DFT results

Crystal & Symmetry & System & Theory & Remark & Result \\
\hline
Ti2AlC & P6_3/mmc & Na interstitial defect (Na_i) & optB86b-vdW on r2SCAN geometries & not checked against measurements; a structure wasn't relaxed in its final electronic state; it pushes an atom of Al off its site & solution energy of Na relative to bulk Na 3.46 eV \\
Nb2O5 glass & - & reaction Nb-O + HF → Nb-F + H-O of one molecule with one Nb-O bond, attack at the Nb of one NbO5 unit, 1.83 Å bond taken as typical, leaving O shared by 2 Nb with a bridging angle of 136° & r2SCAN+rVV10 & a learned potential made the glass; other bonds change too; the attacked bond doesn't fully break & reaction-energy zero-point correction ΔZPE (free gas and pristine glass as reference) 0.11 eV \\
α-cristobalite SiO2(101) with a single-silanol density of 4.9 nm⁻² & - & band of the O-H stretch of OH bonded to Zr (the 2nd highest in wavenumber of 3 such; one mode per cell) at the reacting site before the step Zr-O-H* + HfCl4 → Zr-O-HfCl3* + HCl (earlier: ZrCl4 binds at O-H and loses Cl as HCl, then H2O replaces the grafted group's Cl with OH, releasing HCl (three times)), cell area 1.6 nm² & r2SCAN+rVV10 & - & avg. bond length (stretching bonds) 0.960 Å; bond-parallel Cartesian force constant k∥ between the two bonded atoms 50.8 eV/Å² \\
amorphous SiOCN with 11% H (modelled as Si40O40N18C10H14) & - & reaction Si-C + HBr → Si-Br + H-C of one molecule with one Si-C bond, at one 1.98 Å bond picked for a low transition state and for a low product, with the attacked Si bonded to 2 O, 1 N and 1 C, and the leaving C to 2 H and 2 Si at angles of 97°, 109° and 140° to the bond & r2SCAN on r2SCAN+rVV10 geometries & not checked against measurements; the glass is a bond-switching model & E(pre-reaction complex) − E(empty glass) − E(free molecule) -0.28 eV \\
3C-silicon carbide & - & Sc-on-Si substitution (Sc_Si), most stable configuration of each charge state & DFT-HSE06 & the spin is unsure; not checked against measurements & transition level ε(+/0) measured from the VBM 0.05 eV; dε(+1/0)/dP, referenced to the VBM 1 meV/GPa; ∂(E_CBM − ε(+1/0))/∂P -4 meV/GPa \\
β-Si3N4 & P63/m & Al on Si's site next to Mg on Si's site, in its lowest form at each charge & DD-r2SCAN & the pair may not be bound; the supercell may bias an open shell's anisotropy; not checked against measurements & minimum principal component of the elastic dipole tensor, charge state -2, Fermi level at the valence band maximum (positive for expansion) 18.6 eV; intermediate principal value of the elastic dipole tensor (positive = expansive) for charge state -2, Fermi level at the VBM 27.0 eV; largest elastic dipole eigenvalue at charge -2, Fermi energy at the valence-band maximum (positive if the lattice expands) 27.7 eV \\
a free-standing (101) film of 8 cation layers cut from polar orthorhombic (Pca21) HfO2 & - & polar axis c, with 1 × (O²⁻ added on the positive face and O²⁻ taken off on the negative face) per 36 Å² cell & HSE06 on r2SCAN+rVV10 geometries & not checked against measurements; includes the effect of the field from its faces' net charge; the bare film is only metastable & formation energy per surface charge pair, referenced to the bare film (negative values are favorable) -0.241 eV \\
the aqueous oxidation of the Ge-Si bond of Ge(OH)2-Si on an edge of a ten-atom cage cut from silicon and capped with H, as on a (100) face, with Si elsewhere (a cluster model of SiGe) by peracetic acid & - & 3 further explicit waters, etchant at 1 mol/L, an alternative to the lowest path found, multistep oxidation & ωB97M-V/C-PCM//B3LYP-D4 & this method missed its lab check; probably too high, as this functional overestimates saddles with a long O-O bond; ωB97M-V's barriers for Ge and SiGe are far above those from measured etch rates & effective activation Gibbs energy at 25 °C (maximum rise above the lowest preceding minimum, reactants included) 89.6 kJ mol⁻¹ \\
indium zinc oxide (amorphous, 1 In per 5 Zn) & - & O atom (bonded to 2 In and 2 Zn; 3.43 Å from the defect) at an O vacancy holding one H (charge +1; as H on metal; the missing O was bonded to 4 Zn; nearest metals Zn at 1.9 Å, Zn at 2.0 Å, Zn at 2.1 Å, Zn at 2.1 Å and Zn at 3.5 Å) & DFT-r2SCAN & such values missed their lab check; a learned potential made the glass & C_Q(¹⁷O) 1.43 MHz; η (EFG) 0.83 \\
m-zirconia & - & vacancy–Ga complex (v_O–Ga_Zr), charge 0, spin 1/2, on the O site with 3 Zr at a mean 2.09 Å, about C1 symmetry, nucleus: Zr with 6 O at 2.04 to 2.26 Å, with the most spin & DFT-HSE06 & hardly checked against measurements for such a metal; this charge is never the stable one; much of the isotropic part may be the PAW potential's error; the isotropic part is numerically unsure by about 3 MHz; the orbital term is left out, and may be large; the isotropic part lacks core polarization & isotropic component of the ⁹¹Zr hyperfine tensor -75.2 MHz \\
initially bare Ge(100), with buckled dimers (p(2×2)), after adsorbing 0.8 S per nm² & - & removal of one surface atom as Ge(g), 1.28 nm² cell & HSE06//r2SCAN+rVV10 & not checked against measurements; an upper bound & E_removal (easiest site found, any ligands from the surface) 3.75 eV \\
amorphous multicomponent oxide with In, Ga and Zn cations in a mole ratio of 1:4:1 & - & Ga atom (bonded to 6 O at 1.91 to 2.19 Å), defect-free, melt-quenched sample 6 & LAK on r2SCAN geometries & such values missed their lab check; a learned potential made the glass & ⁷¹Ga C_Q 18.1 MHz \\
HfSiO4 & I41/amd & Y on Hf's site next to a vacancy of O, in its lowest form at each charge & DFT-HSE06 & the pair may not be bound; the supercell may bias an open shell's anisotropy; not checked against measurements & (-1/-2) charge transition level above the VBM at -1.5% hydrostatic volume change 6.988 eV; (-1/-2) charge transition level above the VBM at +1.5% hydrostatic volume change 6.888 eV; (-1/-2) charge transition level above the VBM at -2% biaxial strain in the (001) plane 6.902 eV; (-1/-2) charge transition level above the VBM at +2% biaxial strain in the (001) plane 6.953 eV; CTL (-1/-2) from the valence band edge at -1% strain, [100] uniaxial loading, most favourable orientation 6.909 eV; CTL (-1/-2) from the valence band edge at +1% strain, [100] uniaxial loading, most favourable orientation 6.924 eV \\
cubic yttrium oxide & Ia-3 & Ge-on-Y substitution (Ge_Y), at the Y site with 6 O neighbors (average distance 2.28 Å), spin moment 0 μB in the -1 charge state and 1 μB in the -2 charge state, with the -1 charge state in a metastable structure & DFT-r2SCAN & one vibration describes it poorly; the host also self-traps holes; from an extrapolated curve; such barriers missed their lab check, and real ones can be far lower & nonradiative hole capture barrier in the Marcus approximation, charge state -2 before capture 1.20 eV \\
hydroxylated α-Al2O3(0001) surface bearing 15.3 bridging OH per nm² & - & reaction O-AlMeCl* + O → O-AlCl(CH2)* + OH (hydrogen abstraction by a radical; following O-H* + AlMe2Cl → O-AlMeCl* + CH4; the grafted Al is bonded to one O and two OH of the surface), 1.37 nm² supercell & r2SCAN+rVV10 & - & ΔZPE (adsorbed reactants → transition state) -0.06 eV; ΔE_ZPE of the TS, referenced to infinitely separated reactants -0.03 eV; zero-point energy correction to the reaction energy (separated reactants to separated products) -0.11 eV \\
bare anatase TiO2 (101) slab & - & reaction Ti(OiPr)4 → Ti(OiPr)3* + OiPr* (dissociative adsorption), 1.16 nm² surface cell & r2SCAN+rVV10 & crowded by its periodic images; the saddle covers only a later part of the step & zero-point vibrational energy (ZPVE) correction to the barrier height, measured from the adsorbed state -0.04 eV; ZPE contribution to the saddle-point energy relative to the separated reactants -0.04 eV \\